Calculated properties

Calculations on hexagonal CuSr (P6$_{3}$/mmc) with DFT-HSE06 yield a density of states within about 0.2 eV of the Fermi level of 0.465 states/eV per atom. Calculations on cubic Zn$_{4}$RuLu (F-43m) with HISS yield a density of states within about 0.2 eV of the Fermi level of 0.294 states/eV per atom. Calculations on CsCl-type AlTi with AM05 yield a density of states within about 0.2 eV of the Fermi level of 1.168 states/eV per atom and a mean Fermi velocity of 2.727 10⁵ m/s. Calculations on rhombohedral ordered Sn$_{0.2}$Ge$_{0.8}$ (R-3m) with r²SCAN+rVV10 yield a density of states within about 0.2 eV of the Fermi level of 0.096 states/eV per atom. Calculations on monoclinic Ag$_{7}$Pt$_{3}$ (C2/m) (+0.75% biaxial strain in the (001) plane) with DFT-HSE06 yield a density of states within about 0.2 eV of the Fermi level of 0.238 states/eV per atom. Calculations on trigonal Sn$_{3}$Se$_{4}$Te$_{2}$ (P3m1) with DFT (LDA) yield a density of states within about 0.2 eV of the Fermi level of 0.499 states/eV per atom. With DFT-PBEsol, we obtain for Sc6MnGeN (F-43m) a density of states within about 0.2 eV of the Fermi level of 0.964 states/eV per atom, a spin polarisation near the Fermi level of -22.02 % and a largest spin moment on one atom of 3.637 μB. Calculations on Ag5In3 (C2/m) with DFT-PBEsol (remark: doubtful: the cells may differ in a second way, such as a distortion that only some of them made, so their differences needn't come from the stated change) yield a density of states within about 0.2 eV of the Fermi level of 0.284 states/eV per atom.